Simulation summary

When Cd<sub>6</sub>SeS<sub>5</sub> (space group P-62m, hexagonal) is calculated with DFT-HSE06 (remark: doubtful), the hole effective mass m<sub>h</sub>* harmonically averaged over directions is 0.458 m_0.
We ran LDA+U on CuYOS (space group P4/nmm, tetragonal) and found that its hole effective mass m<sub>h</sub>* harmonically averaged over directions is 0.656 m_0.
We ran r²SCAN+D3(BJ) on ordered SrZn<sub>1.5</sub>Cd<sub>0.5</sub>O<sub>3</sub> (space group C2, monoclinic) (remark: doubtful) and found that its hole effective mass m<sub>h</sub>* harmonically averaged over directions is 1.101 m_0.
We ran DFT-r2SCAN on In3Ga3AlAs7 (space group R3m) (remark: doubtful: the gap is so narrow that the bands may be inverted) and found that its hole effective mass m<sub>h</sub>* harmonically averaged over directions is 0.089 m_0.
We ran r²SCAN+D3(BJ) on InB<sub>3</sub>N<sub>4</sub> (space group P-4m2, tetragonal) and found that its hole effective mass m<sub>h</sub>* harmonically averaged over directions is 0.737 m_0.
When AlCd<sub>2</sub>CuS<sub>4</sub> (space group I-4, tetragonal) is calculated with DFT-r2SCAN, the hole effective mass m<sub>h</sub>* harmonically averaged over directions is 0.631 m_0.
We ran r²SCAN-L on Hf2SnS4Se2 (space group Cm) and found that its hole effective mass m<sub>h</sub>* harmonically averaged over directions is 1.035 m_0.
We ran DFT (LDA) on ordered Al<sub>0.5</sub>In<sub>1.5</sub>O<sub>3</sub> (space group R3, rhombohedral) (remark: doubtful) and found that its hole effective mass m<sub>h</sub>* harmonically averaged over directions is 2.645 m_0.
When Sn<sub>2</sub>MgS<sub>3</sub> (space group I4/mmm, tetragonal) is calculated with LDA (VWN), the hole effective mass m<sub>h</sub>* harmonically averaged over directions is 0.153 m_0.
When MgCs<sub>2</sub>I<sub>3</sub>Cl (space group Immm, orthorhombic) is calculated with r²SCAN+D4 (remark: doubtful), the hole effective mass m<sub>h</sub>* harmonically averaged over directions is 4.196 m_0.
We ran DFT (LDA) on CsAuICl (space group Cm) and found that its hole effective mass m<sub>h</sub>* harmonically averaged over directions is 1.526 m_0.
We ran DFT (LDA) on ordered Cs<sub>0.5</sub>Rb<sub>0.5</sub>VN<sub>2</sub> (space group F-43m, cubic) (remark: doubtful) and found that its hole effective mass m<sub>h</sub>* harmonically averaged over directions is 0.253 m_0.
When HfRbCsBr<sub>4</sub>I<sub>2</sub> (space group Cm, monoclinic) is calculated with DFT-r2SCAN (remark: doubtful), the hole effective mass m<sub>h</sub>* harmonically averaged over directions is 1.242 m_0.
When RbCs<sub>2</sub>Br<sub>3</sub> (space group P-3m1, trigonal) is calculated with DFT-r2SCAN (remark: doubtful), the hole effective mass m<sub>h</sub>* harmonically averaged over directions is 1.619 m_0.
When GaB<sub>4</sub>As<sub>5</sub> (space group Cm, monoclinic) is calculated with DFT-PBEsol, the hole effective mass m<sub>h</sub>* harmonically averaged over directions is 0.240 m_0.
When ordered MgS<sub>0.8</sub>Te<sub>0.2</sub> (space group I-4m2, tetragonal) is calculated with SCAN+rVV10, the hole effective mass m<sub>h</sub>* harmonically averaged over directions is 0.621 m_0.
We ran DFT-r2SCAN on ordered AgAl<sub>0.5</sub>In<sub>0.5</sub>Se<sub>0.5</sub>S<sub>1.5</sub> (space group P1, triclinic) and found that its hole effective mass m<sub>h</sub>* harmonically averaged over directions is 0.614 m_0, its highest Γ-point phonon frequency of the simulation cell is 425.9 1/cm and its ΔE<sub>mix</sub> vs. C2 Ag<sub>2</sub>In<sub>2</sub>SeS<sub>3</sub> and C2 Ag<sub>2</sub>Al<sub>2</sub>SeS<sub>3</sub> is 0.951 meV/atom.
When ordered BaYAgS<sub>2</sub>Te<sub>0.5</sub>Se<sub>0.5</sub> (space group Amm2, orthorhombic) is calculated with DFT-r2SCAN (remark: doubtful), the hole effective mass m<sub>h</sub>* harmonically averaged over directions is 0.671 m_0.
We ran r²SCAN+D3(BJ)-ATM+SOC on CuBaBSe<sub>3</sub> (space group C2/m, monoclinic) and found that its hole effective mass m<sub>h</sub>* harmonically averaged over directions is 0.717 m_0.
We ran rev-vdW-DF2 on In<sub>4</sub>ZnP<sub>4</sub>S (space group R3m, rhombohedral) (remark: doubtful: the gap is so narrow that the bands may be inverted) and found that its hole effective mass m<sub>h</sub>* harmonically averaged over directions is 0.106 m_0.
We ran AK13 on BiCuSrTe<sub>3</sub> (space group P2<sub>1</sub>/m, monoclinic) (remark: doubtful) and found that its hole effective mass m<sub>h</sub>* harmonically averaged over directions is 1.023 m_0.
We ran mBEEF on ordered Ca<sub>2</sub>PCl<sub>0.5</sub>I<sub>0.5</sub> (space group R-3m, rhombohedral) and found that its hole effective mass m<sub>h</sub>* harmonically averaged over directions is 0.877 m_0.
We ran TASK on MgCd<sub>5</sub>S<sub>4</sub>TeSe (space group Pm, monoclinic) and found that its hole effective mass m<sub>h</sub>* harmonically averaged over directions is 0.538 m_0.
When Zn<sub>2</sub>Mg<sub>4</sub>S<sub>4</sub>TeSe (space group Cm, monoclinic) is calculated with DFT-r2SCAN, the hole effective mass m<sub>h</sub>* harmonically averaged over directions is 0.699 m_0, the highest Γ-point phonon frequency of the simulation cell is 351.7 1/cm and the ΔE<sub>mix</sub> vs. Cmc21 Mg<sub>2</sub>ZnS<sub>2</sub>Se and Cmc21 Mg<sub>2</sub>ZnS<sub>2</sub>Te is 4.594 meV/atom.